Q: What does r2SCAN give for InPtSi (P4/nmm) (-0.75% axial strain in the [110] direction)?
A: The volume is 18.6 Å³/atom.

Q: What does rVV10 give for C$_8$H$_{18}$N$_2$Te$_4$ (C2/m) (at 1 GPa)?
A: The volume is 11.9 Å³/atom.

Task: estimate the r2SCAN result for Li8Si (I4/mmm) (remark: doubtful).
Answer: volume 17.3 Å³/atom

Q: What does HSE06 give for fcc NpH$_2$ (+2.4% equibiaxial strain in (001)) (remark: not the ground state)?
A: The volume is 11.9 Å³/atom.

Q: What does PET-OMat-S (machine-learned potential) give for GeSn$_8$C (R3m) (at 1.5 GPa)?
A: The volume is 30.2 Å³/atom.

Task: estimate the LDA result for AlNi$_2$Ca (P4/mmm).
Answer: volume 14.4 Å³/atom

Task: estimate the rev-vdW-DF2 result for ordered Ge$_{0.5}$Sn$_{0.5}$S$_{0.5}$Se$_{1.5}$ (Cm).
Answer: volume 23.9 Å³/atom

Q: What does PBEsol give for ordered Cd$_{0.625}$Hg$_{0.375}$Se$_{0.75}$Te$_{0.25}$ (R3m) (-0.75% axial strain in the [1$\bar{1}$00] direction)?
A: The volume is 29.8 Å³/atom.

Q: What does r2SCAN0 give for Bi$_2$Sr$_4$S (I4/mmm)?
A: The volume is 37.7 Å³/atom.

Q: What does HSE06 give for VLuPO (Pmma) (-1% equibiaxial strain in (100))?
A: The volume is 16.9 Å³/atom.

Task: estimate the r2SCAN+D3(BJ) result for face-centered cubic Ar (remark: doubtful: two programs disagree under rVV10).
Answer: volume 37.1 Å³/atom

Task: estimate the HSE06+D3 result for PtTiZr$_2$S$_8$ (P2/m) (+3.6% axial strain in the [010] direction).
Answer: volume 21.6 Å³/atom

Q: What does PET-OMat-S (machine-learned potential) give for NiKO$_6$I (P312) (+1.2% axial strain in the [0001] direction)?
A: The volume is 15.1 Å³/atom.

Task: estimate the PET-OMat-S (machine-learned potential) result for Fe$_2$TaAl$_5$Ti (Cm).
Answer: volume 14.8 Å³/atom

Task: estimate the MACE-MPA-0 (machine-learned potential) result for GaNi$_3$Pd$_4$ (I4/mmm).
Answer: volume 13.6 Å³/atom

Task: estimate the SevenNet-l3i5 (machine-learned potential) result for WTiN (P4/nmm).
Answer: volume 11.8 Å³/atom